* alpha-Al2O3 [R-3c], Y on Al's site next to Y on Al's site, charge +1, spin 1/2, about C1 symmetry, nucleus: Y with 8 O at 2.07 to 3.00 Å, part of the defect, 4.12 Å from the atom with the most spin: r²SCAN on HSE06 geometries Voronoi spin population of the atom 0.011 electrons
* diffusion of the interstitial N along the coincidence interface of Al-terminated θ-CuAl2(001) with O-terminated α-quartz SiO2(0001), matched at 3:5 surface cells, rotated by 15°, SiO2 strained by 3.5% and -0.4%: GGA-PBEsol (remark: the same calculation in r2SCAN missed its lab check; an idealized interface; some host atoms leave their sites in the lowest form) point-defect segregation energy from bulk CuAl₂ (negative if exothermic) -1.04 eV
* a-SiO₂ terminated by OH at an areal density of 4.1 nm⁻², band of the O-H stretch of hydrogen-bonded OH bonded to Si (the lower in wavenumber of 2 such; one mode per cell) at the reacting site before the step (O)2Hf(NEtMe)2* + H2O → (O)2Hf(NEtMe)(OH)* + HNEtMe (earlier: Hf(NEtMe)4 binds at O-H and loses NEtMe as HNEtMe, then the grafted group loses NEtMe as HNEtMe to another O-H), 1.5 nm² cell: rev-vdW-DF2 (remark: such values missed their lab check in r2SCAN+rVV10; one small patch, and a learned potential made the glass) wave number (harmonic) 3343 cm-1
* Ge monomer on Ru(101̄0): r²SCAN+rVV10 (remark: not checked against measurements; the slab's magnetism may be an artefact) adsorption energy relative to the free atom (negative = bound) -5.829 eV
* V_N near the Si₃N₄/Al₀.₂₅Ga₀.₇₅N interface on the polar faces of Al₀.₂₅Ga₀.₇₅N, 1.4 Å into the Al0.25Ga0.75N from interface 1, the metal face, (0001), of Al0.25Ga0.75N against Si3N4, at a site bonded to 4 Ga: TASK (remark: one site in one model; shallow levels aren't counted) energetically favoured charge state with EF at the top of the Al₀.₂₅Ga₀.₇₅N valence band 3 e, stable defect charge state at EF = EC of Al₀.₂₅Ga₀.₇₅N -1 e
* cubic rocksalt (B1) AlN with strontium and germanium substituting 8.33% and 8.33% of the cations, respectively, stress-free, one quasi-random Al40Sr4Ge4N48 cell: r²SCAN+rVV10 (remark: not checked against measurements) lattice parameter a 4.179 Å
* amorphous indium-gallium oxide (1:2 In:Ga), O atom (bonded to 2 In and 1 Ga at 1.86 to 2.10 Å), defect-free, quenched sample 3: LAK on r²SCAN geometries (remark: such values missed their lab check; a learned potential made the glass) ¹⁷O QCC (C_Q) 5.75 MHz
* amorphous gallium-zinc oxide (1:2 Ga:Zn), Zn atom (bonded to 5 O; 3.97 Å from the defect) at an O vacancy holding two H (charge +2; as one H on metal and a hydroxyl; the missing O was bonded to 1 Ga and 3 Zn; nearest metals Ga at 1.7 Å, Zn at 2.1 Å, Zn at 2.3 Å, Zn at 2.9 Å and Ga at 3.4 Å): r2SCAN meta-GGA (remark: such values missed their lab check; a learned potential made the glass) ⁶⁷Zn NQCC (C_Q) -16.9 MHz, quadrupole asymmetry parameter η 0.70
* bare W(110), Cl atom (in Cl4W; bonded to W, and to 2 W of the surface) of reacted WCl6 (split into Cl4W (on W) and 2 × Cl (on W)), coverage 0.88 per nm²: r²SCAN+rVV10 (remark: other products may be lower) bond distance R(Cl–W) 2.59 Å, minimum Cl–W bond distance to the substrate 2.60 Å, Cl-W bond length to surface (max) 2.63 Å, z coordinate relative to the highest non-hydrogen atom of the slab without adsorbate 2.2 Å
* amorphous In-Ga-Zn oxide (In:Ga:Zn = 10:1:1), Ga atom (bonded to 4 O at 1.82 to 1.91 Å), defect-free, quenched sample 7: r²SCAN with semicore states (remark: such values missed their lab check; a learned potential made the glass) ⁷¹Ga quadrupolar coupling constant C_Q 19.6 MHz
* Pt2Al3 [P-3m1], free-standing 0.65 nm diameter [10-10] nanowire, 15 atoms per repeat, as Al9Pt6: PBEsol + non-self-consistent spin-orbit coupling on rescaled r²SCAN geometries (remark: partly reconstructed from the ideal cut) density of states at the Fermi level 0.480 states/(eV atom)
* cubic C [Fd3̄m], substitutional platinum (Pt_C), charge +1, spin 1/2, about C3v symmetry, nucleus: Pt with 7 C at 1.86 to 2.52 Å, part of the defect, 1.86 Å from the atom with the most spin: PBEsol on HSE06 geometries (remark: transition-metal guests' couplings missed their lab check; much of the isotropic part may be the PAW potential's error; the orbital term is left out, and may be large) isotropic ¹⁹⁵Pt hyperfine coupling constant A_iso 170 MHz
* monoclinic ZrO2 [P21/c], Ag migration by the interstitial mechanism, path: the lowest for long-range travel, charge +2: GGA-PBEsol (remark: a rival form or path lies close; the supercell may bias an open shell's anisotropy; not checked against measurements) dE_m/dε for in-plane biaxial strain, (001) plane (ε > 0 in tension) -55 meV/%, dE_m/dε (uniaxial stress ∥ [100], tensile ε > 0) -39 meV/%
* amorphous InGaZnO_x (In/Ga/Zn molar ratio 2/3/1), O atom (bonded to 2 In, 1 Ga and 1 Zn; 3.56 Å from the defect) at an O vacancy with one H 3.4 Å away (charge -1; as H on metal; the missing O was bonded to 2 In, 1 Ga and 1 Zn; the metals nearest to the vacant site are In at 1.5 Å, In at 1.8 Å, In at 2.6 Å, In at 2.8 Å and Ga at 3.4 Å): r2SCAN meta-GGA (remark: such values missed their lab check; a learned potential made the glass; metals trap two of the electrons, and in HSE06 such forms are almost never as stable as charge +1) ¹⁷O QCC (C_Q) 3.36 MHz, quadrupole asymmetry parameter η 0.09
* F/Si(100)-(2×1) (1 ML, one F per dimer atom), I atom (bonded to Si of the surface) of reacted SiH2I2 (split into FH2ISi (with F from the slab, with no bond to the surface) and I (on Si)), coverage 0.85 per nm²: r²SCAN+rVV10 (remark: other products may be lower) adsorbate–substrate bond distance d(I–Si) 2.45 Å, z coordinate relative to the highest non-hydrogen atom of the slab without adsorbate 0.8 Å
* GaMe3 adsorbed on fluorinated wurtzite ZnO(0001), with 5.6 bridging F per nm², coverage 0.92 per nm², intact: ωB97M-V//r²SCAN+rVV10 (remark: not checked against measurements; the slab has an unscreened polarization field) adsorption energy E_ads (negative = exothermic) -1.29 eV
* the transition state for diffusion of P into the Si-terminated TaSi2(10-12) surface, 1.0 P atoms/nm², between its most stable site up to 2.15 Å deep and that 2.15 to 4.3 Å deep: rev-vdW-DF2 (remark: rough, as the saddle is mainly a motion of other atoms; the saddle leads to a state with a displaced host atom) ν⊥(P) (lower of two modes perpendicular to the path, fixed host) 363 cm-1, upper transverse-mode frequency of phosphorus in the rigid-lattice approximation 504 cm-1
* AlN (aluminum nitride), pair made of an yttrium atom occupying an aluminum lattice site and a carbon atom occupying a nitrogen lattice site (Y_Al–C_N), in its lowest form at each charge: DD-r²SCAN (remark: not checked against measurements) minimum eigenvalue of the elastic dipole tensor P(q = +3), electron chemical potential at the VBM (positive for a defect that expands the host) 16.4 eV, intermediate principal value of the elastic dipole tensor (positive = expansive) for charge state +3, Fermi level at the VBM 19.4 eV, maximum principal elastic dipole, charge +3, EF − E_VBM = 0 (positive for expansion) 38.5 eV
* amorphous In-Ga oxide (In:Ga = 1:5), Ga atom (bonded to 4 O; to 5 O without the defect; 2.06 Å from the defect) at an O vacancy (charge +2; the missing O was bonded to 3 Ga; nearest metals Ga at 2.1 Å, Ga at 2.4 Å, Ga at 3.0 Å, Ga at 3.1 Å and Ga at 3.6 Å): r2SCAN meta-GGA (remark: such values missed their lab check; a learned potential made the glass; includes a lasting rearrangement of the glass) ⁷¹Ga quadrupolar coupling constant C_Q -24.8 MHz, quadrupole asymmetry parameter η 0.85
* a single Bi adatom at an A step (with a square microfacet) of Os(0001): r²SCAN+rVV10 (remark: this method missed its lab check on barriers) activation energy for adatom hopping on the upper terrace 0.181 eV, diffusion barrier for hopping along the lower step edge 0.588 eV, energy barrier for an adatom at the upper step edge to hop down to the lower terrace 0.158 eV, step-edge (Ehrlich–Schwoebel) barrier for interlayer hopping, descent saddle minus terrace saddle -0.055 eV
* the reaction Si2H6* → SiH3SiH2* + H* on Si-terminated CoSi2(111) precovered with 2.7 Me-amd per nm², 1.49 nm² cell, Me-amd: N,N'-dimethylacetamidinate: harmonic transition-state theory on r²SCAN+rVV10//rev-vdW-DF2 (remark: the same calculation in rev-vdW-DF2 missed its lab check on clean surfaces' barriers; the layer has a lower arrangement that the search missed) log10(kf/s⁻¹) at 200 °C 4.5, log10(kf/s⁻¹) at 300 °C 5.7, log10(kf/s⁻¹) at 400 °C 6.6, log10(reaction probability per collision from the gas) at 300 °C, site blocking by the layer ignored -5.6
* ZnS (wurtzite), Cd content 4.17% of cation sites, stress-free, one quasi-random Zn46Cd2S48 cell: r²SCAN+rVV10 mass per unit volume 4.215 g/cm³, effective frequency of polar phonons polarized perpendicular to c 278 cm-1, effective polar optical phonon frequency parallel to the c axis 275 cm-1
* a-InGaZnO₄ terminated by OH at an areal density of 6.9 nm⁻², band of the symmetric C-H stretch of CH3 bonded to Al (one mode per cell) at the reacting site after the step O-H* + O-AlMe2* → (O)2AlMe* + CH4 (earlier: AlMe3 monomer binds at O-H and loses Me as CH4), 1.2 nm² cell: GGA-PBEsol (remark: such values missed their lab check in r2SCAN+rVV10; one small patch, and a learned potential made the glass; another conformer than in r2SCAN+rVV10; the product may have lower forms) wave number (harmonic) 2943 cm-1
* hexagonal BN [P6₃mc], wurtzite structure, in tension along [10-10], other stresses relaxed: HSE06 on r²SCAN geometries (remark: on a coarse k-mesh that may miss the band edges) Eg at σ_max(r2SCAN) 6.39 eV
* the reaction SiHCl3* → SiCl3* + H* on Si-terminated IrSi(011) (axes b < a < c) precovered with 2.5 CH2CHCH2 per nm², 1.57 nm² cell: rev-vdW-DF2 (remark: the saddle has no imaginary mode on a rigid slab) Si–H distance in the transition state, breaking bond 2.35 Å, net Bader charge on the adsorbate in the activated complex -0.47 e, zero-point energy correction to the forward activation energy -0.07 eV
* reaction Rh(EtCp)(cod)* → Rh(cod)* + (EtCp)* on Rh(111) precovered with 7.6 O per nm², 1.57 nm² cell, cod: 1,5-cyclooctadiene: harmonic transition-state theory on rev-vdW-DF2 (remark: this method missed its lab check on clean surfaces' barriers; the layer has a lower arrangement that the search missed; the layer rearranges into a higher form than its reference, and a lower one may exist; the search may have missed a lower arrangement of the layer; any barrier to entering the layer is left out; the saddle is mainly another motion than the bond's breaking; may be too fast, as any rise to the separated fragments isn't counted) log10(reaction probability per collision from the gas) at 300 °C, site blocking by the layer ignored -4.9
* second transition state for cleavage of the Si–Ge bond in the SiGe cluster model SiH₂(GeH₃)-GeH₃ by HF₂⁻ in water, 1 further explicit water, etchant at 1 mol/L, associative path; at this point: Si-Ge breaks and 2 H transfers: ωB97M-V/SMD//B3LYP-D4 IAO charge on the central Si atom 0.94 e, q_IAO(leaving Ge) -0.10 e
* regular Si-O bond near the interface of SiO₂ on the polar faces of Al₀.₂₅Ga₀.₇₅N, 1.4 Å into the amorphous SiO2 from interface 2, the N face, (000-1), of Al0.25Ga0.75N against SiO2, total charge 0, reaction: Si-O + H2 → Si-H + H-O: HISS (remark: one path at one site in one model; the bonds that change differ from those named; the reactants have a lower arrangement; not checked against measurements) Ea (forward) 2.96 eV
* gaseous SiCl(NMe2), name: chloro(dimethylamido)silicon: binary-encounter-Bethe (BEB) theory on G0W0 levels//ωB97X-D3(BJ) (remark: not checked against measurements) total electron ionization cross section at 70 eV 15.3 Å², total electron ionization cross section at 100 eV 14.6 Å², total electron ionization cross section at 200 eV 11.2 Å², total electron ionization cross section at 500 eV 6.45 Å², total electron ionization cross section at 1000 eV 3.87 Å²
* gas-phase oxidative-addition pathway from IrH(PF₃)₃ + CH₃OH to IrH₂(CH₃O)(PF₃)₃: transition-state theory with Eckart tunneling on PBE0-D3(BJ)//ωB97X-D3(BJ) (remark: the same calculation in ωB97M-V missed its lab check on rates; in ωB97M-V at 300 °C it's limited by the product's own Gibbs energy, so only an upper bound; a species has a lower, rearranged form; needs a change of spin, so may be far slower; may be far slower at low pressure; a path in another spin may be far faster; strong spin-orbit coupling is left out; a species is a high-lying triplet, not what would really form) log10 of the singlet-channel high-pressure limiting rate coefficient in cm³ molecule⁻¹ s⁻¹ at 100 °C -48.1, log10 of the singlet-channel high-pressure limiting rate coefficient in cm³ molecule⁻¹ s⁻¹ at 200 °C -40.8, log10 of the singlet-channel high-pressure limiting rate coefficient in cm³ molecule⁻¹ s⁻¹ at 300 °C -36.0, log10 of the singlet-channel high-pressure limiting rate coefficient in cm³ molecule⁻¹ s⁻¹ at 400 °C -32.6
* gas-phase ion-pair formation e⁻ + MnCp(CO)2(OH2) → MnCp(CO)(OH2)⁻ (as loosely held pieces) + CO⁺ + e⁻: PBE0-D3(BJ)//ωB97X-D3(BJ) (remark: not checked against measurements; the double hybrid and the other functionals disagree) thermochemical threshold at 0 K 14.37 eV
* *Mo(CH₂CHCHCH₂)₃ → *Mo(CH₂CHCHCH₂)₂(CH₂CHCCH₂) + *H over Mo(110): harmonic transition-state theory on r²SCAN+rVV10//rev-vdW-DF2 (remark: the same calculation in rev-vdW-DF2 missed its lab check on barriers; the barrier may be far too high, as the path may not begin at the reactant's lowest pose) log10(kf/s⁻¹) at 200 °C 4.8, log10(kf/s⁻¹) at 300 °C 6.4, log10(kf/s⁻¹) at 400 °C 7.6